Computed values

A surface Ru atom (bonded to H and 9 Ru, and to C of the adsorbate; level with the adsorbate-free surface's top heavy atom; one of 3 alike) beside reacted GaEt3 (split into C2H5Ga (on Ru) and 2 × C2H5 (on Ru)) on pristine ruthenium (0001) substrate (coverage 0.99 × 10¹⁴ cm⁻²) was studied in PBEsol ΔSCF on r²SCAN+rVV10 geometries (remark: its lab check passed, but had no case like this; other products may be lower), where its core-level Ru 3d5/2 binding energy (from the Fermi level, calibrated to one measured line) equals 279.78 eV and its core-level Ru 3d5/2 binding-energy shift (relative to the substrate's own line) equals -0.21 eV.
A surface Ru atom (bonded to 6 Al and 4 Ru, and to Cl of the adsorbate; 0.1 Å above the adsorbate-free surface's top heavy atom; one of 2 alike) beside intact adsorbed SiMeCl3 on clean (110) surface of RuAl (coverage 1.00 × 10¹⁴ cm⁻²) was studied in RPBE ΔSCF on r²SCAN+rVV10 geometries (remark: its lab check passed, but had no case like this; its calibration, in a metal, may not carry over; at best metastable, as a reacted form is lower), where its core-level Ru 3d5/2 binding energy (from the Fermi level, calibrated to one measured line) equals 278.69 eV.